At the r2SCAN+rVV10 level, InSb2Se3 (space group P-3m1) shows a crystal density of 5.99 g/cm3, an energy relative to competing phases of 26 meV atom⁻¹, a crystal binding energy relative to isolated atoms of 3.11 eV per atom and a density of states at the Fermi level of 0.01 per eV per atom.
At the strained cells' levels (r2SCAN, without spin-orbit coupling) level, ZnInPS (space group No. 160) shows an electron deformation potential of 4.4 eV.
According to Boltzmann equation in the hybrid HSE06, the yttrium scandium nitride Y2ScN3 (space group No. 164) has an off-diagonal fraction κOD/κL at 300 K from phonon Boltzmann transport at the HSE06 level of 3.78 %, a HSE06 Boltzmann-transport lattice thermal conductivity anisotropy (highest/lowest direction) at 300 K of 1.06, a lattice thermal conductivity along the least conductive direction at 300 K (BTE, HSE06) of 12.04 W/(m K), a mean frequency-normalised phonon linewidth at 300 K from HSE06 Boltzmann transport of 2.02 % and an orientation-averaged phonon thermal conductivity at 300 K calculated with the HSE06 hybrid functional of 12.53 W/(m K).
At the r2SCAN+rVV10 level, the fluorotribromomethane (120) surface (space group No. 62) shows a surface energy σ of 0.12 J/m².
According to r2SCAN, with independent particles, Ti8C4N3 (space group No. 12) has an extinction coefficient k of the film at 365 nm of 2.08 and a thin-film refractive index (n) at λ = 365 nm of 2.99.
According to DFT-r2SCAN, the Na-Ca-Bi compound NaCaBi2 (space group No. 123) has a volume per atom of 29.1 Å3/atom.
According to r2SCANh, potassium pentavanadate (space group No. 157) has an ε(0) of 17.3.
At the DFT-r2SCAN level, the (21-1) surface of CaNb2O6 (space group P21/c) shows a surface energy σ of 0.96 J/m².